Calculated properties

| Crystal | Symmetry | Method | Result | experiment |
|---|---|---|---|---|
| hexagonal Cs2I4O11 | P63 | r²SCAN shifted to the HSE06 gap | long-wavelength limit of the optical refractive index n_∞ 1.95; ε_∞ 3.79; n(589 nm) 2.00; Δn(λ → ∞) 0.088; birefringence at 589 nm 0.100; V-number 23 | - |
| Ba3CoRu2O9 | Cmcm | r²SCAN+U shifted to the HSE06 gap | long-wavelength limit of the optical refractive index n_∞ 2.44; ε_∞ 5.96; n(589 nm) 2.76; Δn(λ → ∞) 0.144; birefringence at 589 nm 0.341; threshold energy for direct absorption of 1 per micrometer 2.38 eV | - |
| monoclinic O7P2PbRb2 | C2/c | r²SCAN shifted to the HSE06 gap + SOC | long-wavelength limit of the optical refractive index n_∞ 1.70; ε_∞ 2.90; n(589 nm) 1.73; Δn(λ → ∞) 0.021; birefringence at 589 nm 0.021; V-number 41 | - |
| Na3Ba3Bi2As | P-62m | r²SCAN shifted to the HSE06 gap + SOC | long-wavelength limit of the optical refractive index n_∞ 3.11; ε_∞ 9.66; n(589 nm) 3.63; Δn(λ → ∞) 0.055; birefringence at 589 nm 0.304; threshold energy for direct absorption of 1 per micrometer 0.96 eV | - |
| tetragonal Ba3Si2 | P43212 | r²SCAN shifted to the HSE06 gap | long-wavelength limit of the optical refractive index n_∞ 4.48; ε_∞ 20.0; n(589 nm) 3.89; Δn(λ → ∞) 0.143; birefringence at 589 nm 0.547; threshold energy for direct absorption of 1 per micrometer 0.77 eV | - |
| monoclinic AmCs3F7 | Cm | r²SCAN shifted to the HSE06 gap | long-wavelength limit of the optical refractive index n_∞ 1.50; ε_∞ 2.24; n(589 nm) 1.51; Δn(λ → ∞) 0.016; birefringence at 589 nm 0.018; V-number 56 | - |
| monoclinic GeNa4O6Pd | C2 | r²SCAN shifted to the HSE06 gap | long-wavelength limit of the optical refractive index n_∞ 2.10; ε_∞ 4.41; n(589 nm) 2.22; Δn(λ → ∞) 0.220; birefringence at 589 nm 0.278; V-number 12 | - |
| tetragonal Ba2CeO4 | I4/mmm | r²SCAN shifted to the HSE06 gap | long-wavelength limit of the optical refractive index n_∞ 1.96; ε_∞ 3.85; n(589 nm) 2.00; Δn(λ → ∞) 0.069; birefringence at 589 nm 0.074; V-number 31 | - |
| tetragonal FrTe2Tl | I4/mcm | r²SCAN+rVV10 shifted to the HSE06 gap | long-wavelength limit of the optical refractive index n_∞ 2.78; ε_∞ 7.74; n(589 nm) 3.83; Δn(λ → ∞) 0.334; birefringence at 589 nm 0.258; threshold energy for direct absorption of 1 per micrometer 1.89 eV | - |
| monoclinic K3NpO6 | P21/c | r²SCAN shifted to the HSE06 gap | long-wavelength limit of the optical refractive index n_∞ 1.85; ε_∞ 3.41; n(589 nm) 1.94; Δn(λ → ∞) 0.016; birefringence at 589 nm 0.146; threshold energy for direct absorption of 1 per micrometer 2.58 eV | - |
| triclinic trivanadium pentoxide | P-1 | r²SCAN+U shifted to the HSE06 gap | long-wavelength limit of the optical refractive index n_∞ 2.63; ε_∞ 6.91; n(589 nm) 3.31; Δn(λ → ∞) 0.291; birefringence at 589 nm 0.723; threshold energy for direct absorption of 1 per micrometer 1.88 eV | V3O5 (semiconducting low-temperature phase, P2/c): electronic permittivity 3.3 (single crystal, 296 K, reflectance spectra) |
| tetragonal BaO5Pr2Pt | P4/mbm | r²SCAN shifted to the HSE06 gap | long-wavelength limit of the optical refractive index n_∞ 2.22; ε_∞ 4.93; n(589 nm) 2.29; Δn(λ → ∞) 0.030; birefringence at 589 nm 0.038; V-number 24 | - |
| orthorhombic Au2Na2SSe | Amm2 | r²SCAN shifted to the HSE06 gap | long-wavelength limit of the optical refractive index n_∞ 2.35; ε_∞ 5.51; n(589 nm) 2.50; Δn(λ → ∞) 0.458; birefringence at 589 nm 0.537; V-number 11 | - |
| monoclinic C10H14N2O6 | C2 | r²SCAN+rVV10 shifted to the HSE06 gap | long-wavelength limit of the optical refractive index n_∞ 1.67; ε_∞ 2.78; n(589 nm) 1.70; Δn(λ → ∞) 0.223; birefringence at 589 nm 0.257; V-number 32 | - |
| rhombohedral La2O6SnZn | R-3 | r²SCAN shifted to the HSE06 gap | long-wavelength limit of the optical refractive index n_∞ 2.05; ε_∞ 4.20; n(589 nm) 2.09; Δn(λ → ∞) 0.077; birefringence at 589 nm 0.081; V-number 39 | - |
| cubic Al3Cr2O12Y3 | Ia-3d | r²SCAN+U shifted to the HSE06 gap | long-wavelength limit of the optical refractive index n_∞ 1.87; ε_∞ 3.51; n(589 nm) 1.90; V-number 51; threshold energy for direct absorption of 1 per micrometer 5.19 eV; theoretical onset–gap separation (E_onset − E_gap) 0.22 eV | - |
| triclinic C12H18Cl2N2O2 | P-1 | r²SCAN+rVV10 shifted to the HSE06 gap | long-wavelength limit of the optical refractive index n_∞ 1.72; ε_∞ 2.97; n(589 nm) 1.76; Δn(λ → ∞) 0.274; birefringence at 589 nm 0.303; V-number 27 | - |
| orthorhombic BaInNaSe3 | Cmcm | r²SCAN+rVV10 shifted to the HSE06 gap | long-wavelength limit of the optical refractive index n_∞ 2.39; ε_∞ 5.71; n(589 nm) 2.68; Δn(λ → ∞) 0.043; birefringence at 589 nm 0.075; threshold energy for direct absorption of 1 per micrometer 2.06 eV | - |
| monoclinic LuO6PaSr2 | P21/c | r²SCAN shifted to the HSE06 gap | long-wavelength limit of the optical refractive index n_∞ 1.90; ε_∞ 3.61; n(589 nm) 1.93; Δn(λ → ∞) 0.015; birefringence at 589 nm 0.016; V-number 48 | - |
| triclinic C4H12Co2N2O8P2 | P-1 | r²SCAN+U+rVV10 shifted to the HSE06 gap | long-wavelength limit of the optical refractive index n_∞ 1.64; ε_∞ 2.70; n(589 nm) 1.66; Δn(λ → ∞) 0.022; birefringence at 589 nm 0.023; V-number 61 | - |
| monoclinic AuPaTe3Tl | P21/m | r²SCAN+rVV10 shifted to the HSE06 gap | long-wavelength limit of the optical refractive index n_∞ 3.23; ε_∞ 10.4; n(589 nm) 3.92; Δn(λ → ∞) 0.283; birefringence at 589 nm 0.620; threshold energy for direct absorption of 1 per micrometer 1.17 eV | - |
| KNbO(P2O7) | P21/c | r²SCAN shifted to the HSE06 gap | long-wavelength limit of the optical refractive index n_∞ 1.66; ε_∞ 2.77; n(589 nm) 1.69; Δn(λ → ∞) 0.052; birefringence at 589 nm 0.053; V-number 41 | - |
| C9H12BIO5 | P-1 | r²SCAN+rVV10 shifted to the HSE06 gap | long-wavelength limit of the optical refractive index n_∞ 1.75; ε_∞ 3.06; n(589 nm) 1.79; Δn(λ → ∞) 0.313; birefringence at 589 nm 0.356; V-number 25 | - |
| orthorhombic IrO6TeTl | Imma | r²SCAN shifted to the HSE06 gap | long-wavelength limit of the optical refractive index n_∞ 2.81; ε_∞ 7.91; n(589 nm) 2.82; Δn(λ → ∞) 0.900; birefringence at 589 nm 1.431; threshold energy for direct absorption of 1 per micrometer 1.51 eV | - |